DFT results

With PBE0-D3(BJ)//ωB97X-D3(BJ), we obtain for ZrH2F2 + AlH3 → ZrH3F + AlH2F (gas-phase ligand exchange) (remark: not checked against measurements) a ΔHr(T = 298 K) of 56.3 kJ mol⁻¹. With rev-vdW-DF2, we obtain for the band of the symmetric Ge-H stretch of GeH3 bonded to Si (2 modes per cell) at the reacting site after the step Ge2H6(g) → GeH3* + GeH3* (at the two atoms of one dimer (bare Si and bare Si)) on 2×1-reconstructed (001) face of Si0.5Ge0.5 otherwise covered with hydrogen (2.5 nm² cell) (remark: not checked against measurements; the product may have lower forms) an IR intensity per cell with the field normal to the surface of 55 km/mol. With HSE06, we obtain for La on Hf's site next to W on Hf's site in monoclinic HfO2 (P21/c) (in its lowest form at each charge) (remark: the supercell may bias an open shell's anisotropy; not checked against measurements) a variation in defect formation energy with Fermi level at the top of the valence band, charge state -1, isotropic volume change of -1.5% of 237 meV, a variation in defect formation energy with Fermi level at the top of the valence band, charge state -1, isotropic volume change of +1.5% of -226 meV, a strain-induced shift in formation energy under -2% in-plane biaxial strain on (001), q = -1, EF = E_VBM of 422 meV, a strain-induced shift in formation energy under +2% in-plane biaxial strain on (001), q = -1, EF = E_VBM of -445 meV, a change in defect formation energy at -1% strain under uniaxial stress along [100], charge state -1, Fermi level at the VBM of 110 meV and a change in defect formation energy at +1% strain under uniaxial stress along [100], charge state -1, Fermi level at the VBM of -115 meV. Calculations on an O atom (bonded to 1 Ga and 3 Zn; to 4 Zn without the defect; 2.78 Å from the defect) at an O vacancy (charge 0; the missing O was bonded to 2 Ga and 2 Zn; nearest metals Ga at 1.2 Å, Ga at 1.6 Å, Zn at 2.4 Å, Zn at 2.4 Å and Zn at 3.4 Å) in amorphous Ga-Zn oxide (Ga:Zn = 1:1) with LAK on r²SCAN geometries (remark: such values missed their lab check; a learned potential made the glass) yield a ¹⁷O NMR quadrupolar coupling parameter C_Q of -4.72 MHz.